Simulation summary

At the r2SCAN shifted to the HSE06 gap level, rhombohedral O3 Sb1 Y1 [No. 160] shows a refractive index at 589 nm (across c) of 2.00 and a refractive index at 589 nm (along c) of 1.93. According to r2SCAN shifted to the HSE06 gap, GdYCF2 [P3m1] has a refractive index at 589 nm (across c) of 3.49 and a refractive index at 589 nm (along c) of 2.63. According to r2SCAN+rVV10 shifted to the HSE06 gap, K3SnGe2Br9 [P-3m1] has a refractive index at 589 nm (across c) of 2.85 and a refractive index at 589 nm (along c) of 2.92. According to r2SCAN shifted to the HSE06 gap, CaCr2O7 [P21] has a refractive index at 589 nm (at 26° from a) of 1.98, a refractive index at 589 nm (along b) of 2.00 and a refractive index at 589 nm (at 11° from c) of 2.02. According to r2SCAN shifted to the HSE06 gap with spin–orbit coupling, tetragonal In2 Te4 Zn1 [No. 111] has a refractive index at 589 nm (across c) of 3.38 and a refractive index at 589 nm (along c) of 3.56. At the r2SCAN+rVV10 shifted to the HSE06 gap level, rhombohedral Bi1 Te2 Tl1 [No. 166] shows a refractive index at 589 nm (across c) of 7.90 and a refractive index at 589 nm (along c) of 7.69. At the r2SCAN+rVV10 shifted to the HSE06 gap level, triclinic C₉H₆O₈Pb₂ [No. 2] shows a refractive index at 589 nm (at 42° from a) of 1.78, a refractive index at 589 nm (at 47° from b) of 2.05 and a refractive index at 589 nm (at 32° from c) of 2.07. At the r2SCAN+rVV10 shifted to the HSE06 gap level, monoclinic Ag1 Pa1 S4 Tl2 [No. 10] shows a refractive index at 589 nm (at 53° from c) of 3.29, a refractive index at 589 nm (along b) of 3.52 and a refractive index at 589 nm (at 36° from a) of 3.86. At the r2SCAN+rVV10 shifted to the HSE06 gap level, monoclinic K2 Nd1 S4 Sm1 [No. 10] shows a refractive index at 589 nm (perpendicular to the ab plane) of 2.18, a refractive index at 589 nm (along b) of 2.33 and a refractive index at 589 nm (along a) of 2.33. According to r2SCAN+rVV10 shifted to the HSE06 gap, triclinic Cd(CH₄N₂S)₂(SCN)₂ [No. 2] has a refractive index at 589 nm (at 38° from a) of 1.71, a refractive index at 589 nm (at 51° from c) of 1.89 and a refractive index at 589 nm (at 39° from c) of 2.23. According to r2SCAN+U shifted to the HSE06 gap, monoclinic Cs2 F6 Li1 V1 [No. 12] has a refractive index at 589 nm (at 12° from a) of 1.50, a refractive index at 589 nm (along b) of 1.51 and a refractive index at 589 nm (at 12° from c) of 1.52. At the r2SCAN+rVV10 shifted to the HSE06 gap level, Cd2SiTe4 [I-42m] shows a refractive index at 589 nm (across c) of 3.08 and a refractive index at 589 nm (along c) of 3.02.